At the time-dependent LDA level, orthorhombic tantalum cobalt phosphide (TaCoP) [#62] shows an energy of the dominant peak in the electron energy-loss spectrum from time-dependent DFT of 23.9 eV. According to time-dependent r2SCAN, hexagonal Hf<sub>3</sub>Ta<sub>2</sub>Ge<sub>3</sub>C [#193] has an energy of the dominant peak in the electron energy-loss spectrum from time-dependent DFT of 20.4 eV. At the time-dependent LDA level, trigonal GeAs [#156] shows an energy of the dominant peak in the electron energy-loss spectrum from time-dependent DFT of 16.5 eV. At the time-dependent LDA level, elpasolite K<sub>2</sub>LiScF<sub>6</sub> shows an energy of the dominant peak in the electron energy-loss spectrum from time-dependent DFT of 27.3 eV.